tetragonal Pt7CoSi2 (space group I4/mmm)
functional: SOGGA
D(E) averaged from about 0.2 eV below to about 0.2 eV above E_F: 0.750 states/eV per atom
spin polarization ratio near the Fermi energy: -47.62 %
highest spin magnetic moment among all atomic sites: 2.116 Bohr magnetons
MCA energy (positive for easy-axis anisotropy): 0.100 meV per atom
magnetocrystalline anisotropy energy density (positive for an easy axis): 1.081 MJ/m³
orbital magnetic moment of the most magnetic element: -0.020 Bohr magnetons